DFT results

RbMnS$_2$ (space group I$\bar{4}$m2) (on the lattice of RbMnSe2) was studied in HSE06, where its calculated band gap equals 0.00 eV. Within rev-vdW-DF2, NbPt3S8 (space group C2/m) is found to have a density of states within about 0.4 eV of the Fermi level of 0.288 states/eV per atom. Within HSE06, AuZnAs (space group P4/nmm) (remark: doubtful: it includes the strain energy of another functional's geometry) is found to have an energy relative to the F-43m order of 78.78 meV/atom. MnPt$_6$In (space group P4/mmm) (+5.4% shear strain between [110] and [001]) was studied in r2SCAN, where its mean distance to the nearest neighbour equals 2.733 Å, its shortest distance from Pt to its first shell of neighbours equals 2.713 Å and its longest distance from Pt to its first shell of neighbours equals 2.925 Å.